- Pt(NH3)2(OH)Cl·H2O (P2_1/c): r2SCAN+rVV10 shifted to the HSE06 gap threshold energy for direct absorption of 1 per micrometer 5.19 eV, calculated offset of the absorption onset above the band gap 0.55 eV, threshold energy for direct absorption of 10 per micrometer 6.78 eV, α_direct at λ = 589 nm 0.00 per μm, theoretical maximum power conversion efficiency of a 0.5 μm thick solar cell from direct absorption 0.0 %
- Cs2UCl6 (cesium hexachlorouranate(IV)) (P-3m1): r2SCAN+U shifted to the HSE06 gap threshold energy for direct absorption of 1 per micrometer 4.80 eV, calculated offset of the absorption onset above the band gap 1.61 eV, threshold energy for direct absorption of 10 per micrometer 5.36 eV, α_direct at λ = 589 nm 0.00 per μm, theoretical maximum power conversion efficiency of a 0.5 μm thick solar cell from direct absorption 0.3 %
- CuMgRbS2 (Cmme): r2SCAN+rVV10 shifted to the HSE06 gap threshold energy for direct absorption of 1 per micrometer 3.57 eV, calculated offset of the absorption onset above the band gap 0.15 eV, threshold energy for direct absorption of 10 per micrometer 4.40 eV, α_direct at λ = 589 nm 0.00 per μm, theoretical maximum power conversion efficiency of a 0.5 μm thick solar cell from direct absorption 1.0 %
- Tl2CuAsO4 (P21): r2SCAN shifted to the HSE06 gap threshold energy for direct absorption of 1 per micrometer 3.28 eV, calculated offset of the absorption onset above the band gap 0.41 eV, threshold energy for direct absorption of 10 per micrometer 3.64 eV, α_direct at λ = 589 nm 0.00 per μm, theoretical maximum power conversion efficiency of a 0.5 μm thick solar cell from direct absorption 1.9 %
- Cl6K3Np (P2_1/c): r2SCAN+rVV10 shifted to the HSE06 gap threshold energy for direct absorption of 1 per micrometer 5.03 eV, calculated offset of the absorption onset above the band gap 1.22 eV, threshold energy for direct absorption of 10 per micrometer 5.09 eV, α_direct at λ = 589 nm 0.00 per μm, theoretical maximum power conversion efficiency of a 0.5 μm thick solar cell from direct absorption 0.0 %
- BaO6S2Sr (C2/c): r2SCAN shifted to the HSE06 gap threshold energy for direct absorption of 1 per micrometer 6.00 eV, calculated offset of the absorption onset above the band gap 0.06 eV, threshold energy for direct absorption of 10 per micrometer 6.25 eV, α_direct at λ = 589 nm 0.00 per μm, theoretical maximum power conversion efficiency of a 0.5 μm thick solar cell from direct absorption 0.0 %
- HfMoO4 (I4_1/amd): r2SCAN+U shifted to the HSE06 gap threshold energy for direct absorption of 1 per micrometer 3.80 eV, calculated offset of the absorption onset above the band gap 0.67 eV, threshold energy for direct absorption of 10 per micrometer 4.44 eV, α_direct at λ = 589 nm 0.00 per μm, theoretical maximum power conversion efficiency of a 0.5 μm thick solar cell from direct absorption 0.3 %
- K3O6Tb2Y (C2/m): r2SCAN shifted to the HSE06 gap (remark: 4f levels left out) threshold energy for direct absorption of 1 per micrometer 5.72 eV, calculated offset of the absorption onset above the band gap 0.20 eV, threshold energy for direct absorption of 10 per micrometer 5.86 eV, α_direct at λ = 589 nm 0.00 per μm, theoretical maximum power conversion efficiency of a 0.5 μm thick solar cell from direct absorption 0.0 %
- CsHoSiS4 (P212121): r2SCAN+rVV10 shifted to the HSE06 gap (remark: 4f levels left out) threshold energy for direct absorption of 1 per micrometer 4.20 eV, calculated offset of the absorption onset above the band gap 0.25 eV, threshold energy for direct absorption of 10 per micrometer 4.57 eV, α_direct at λ = 589 nm 0.00 per μm, theoretical maximum power conversion efficiency of a 0.5 μm thick solar cell from direct absorption 0.0 %
- Br4H2Mn (P-1): r2SCAN+U+rVV10 shifted to the HSE06 gap threshold energy for direct absorption of 1 per micrometer 4.72 eV, calculated offset of the absorption onset above the band gap 0.49 eV, threshold energy for direct absorption of 10 per micrometer 5.46 eV, α_direct at λ = 589 nm 0.00 per μm, theoretical maximum power conversion efficiency of a 0.5 μm thick solar cell from direct absorption 0.0 %
- CaLi2O7Ta2 (Cmcm): r2SCAN shifted to the HSE06 gap threshold energy for direct absorption of 1 per micrometer 4.52 eV, calculated offset of the absorption onset above the band gap 0.38 eV, threshold energy for direct absorption of 10 per micrometer 5.29 eV, α_direct at λ = 589 nm 0.00 per μm, theoretical maximum power conversion efficiency of a 0.5 μm thick solar cell from direct absorption 0.0 %
- Ba2FeO5Y (Cmc2_1): r2SCAN+U shifted to the HSE06 gap threshold energy for direct absorption of 1 per micrometer 4.29 eV, calculated offset of the absorption onset above the band gap 0.08 eV, threshold energy for direct absorption of 10 per micrometer 4.68 eV, α_direct at λ = 589 nm 0.00 per μm, theoretical maximum power conversion efficiency of a 0.5 μm thick solar cell from direct absorption 0.0 %
- C12H10Cl2HgN2O4 (P-1): r2SCAN+rVV10 shifted to the HSE06 gap threshold energy for direct absorption of 1 per micrometer 3.61 eV, calculated offset of the absorption onset above the band gap 0.25 eV, threshold energy for direct absorption of 10 per micrometer 4.93 eV, α_direct at λ = 589 nm 0.00 per μm, theoretical maximum power conversion efficiency of a 0.5 μm thick solar cell from direct absorption 1.1 %
- Cl6Hg2Mn (C2/m): r2SCAN+U+rVV10 shifted to the HSE06 gap threshold energy for direct absorption of 1 per micrometer 3.97 eV, calculated offset of the absorption onset above the band gap 0.87 eV, threshold energy for direct absorption of 10 per micrometer 4.53 eV, α_direct at λ = 589 nm 0.00 per μm, theoretical maximum power conversion efficiency of a 0.5 μm thick solar cell from direct absorption 0.2 %
- Cs2FH2 (C2/m): r2SCAN+rVV10 shifted to the HSE06 gap threshold energy for direct absorption of 1 per micrometer 3.59 eV, calculated offset of the absorption onset above the band gap 0.30 eV, threshold energy for direct absorption of 10 per micrometer 4.28 eV, α_direct at λ = 589 nm 0.00 per μm, theoretical maximum power conversion efficiency of a 0.5 μm thick solar cell from direct absorption 0.7 %
- Ca2PaRb3Se6 (C2/m): r2SCAN+rVV10 shifted to the HSE06 gap threshold energy for direct absorption of 1 per micrometer 3.10 eV, calculated offset of the absorption onset above the band gap 0.03 eV, threshold energy for direct absorption of 10 per micrometer 3.37 eV, α_direct at λ = 589 nm 0.00 per μm, theoretical maximum power conversion efficiency of a 0.5 μm thick solar cell from direct absorption 3.0 %
- LiGdO2 (Pnma): r2SCAN shifted to the HSE06 gap threshold energy for direct absorption of 1 per micrometer 5.99 eV, calculated offset of the absorption onset above the band gap 0.03 eV, threshold energy for direct absorption of 10 per micrometer 6.27 eV, α_direct at λ = 589 nm 0.00 per μm, theoretical maximum power conversion efficiency of a 0.5 μm thick solar cell from direct absorption 0.0 %
- O6PbTi2Zn (C2/c): r2SCAN shifted to the HSE06 gap threshold energy for direct absorption of 1 per micrometer 4.09 eV, calculated offset of the absorption onset above the band gap 0.13 eV, threshold energy for direct absorption of 10 per micrometer 4.44 eV, α_direct at λ = 589 nm 0.00 per μm, theoretical maximum power conversion efficiency of a 0.5 μm thick solar cell from direct absorption 0.0 %
- Cl6RbSrTl (P-31c): r2SCAN+rVV10 shifted to the HSE06 gap threshold energy for direct absorption of 1 per micrometer 3.96 eV, calculated offset of the absorption onset above the band gap 0.05 eV, threshold energy for direct absorption of 10 per micrometer 4.22 eV, α_direct at λ = 589 nm 0.00 per μm, theoretical maximum power conversion efficiency of a 0.5 μm thick solar cell from direct absorption 0.0 %
- C14H32Cl8Fe2N4O6 (P-1): r2SCAN+rVV10 shifted to the HSE06 gap threshold energy for direct absorption of 1 per micrometer 3.44 eV, calculated offset of the absorption onset above the band gap 0.03 eV, threshold energy for direct absorption of 10 per micrometer 3.99 eV, α_direct at λ = 589 nm 0.00 per μm, theoretical maximum power conversion efficiency of a 0.5 μm thick solar cell from direct absorption 0.6 %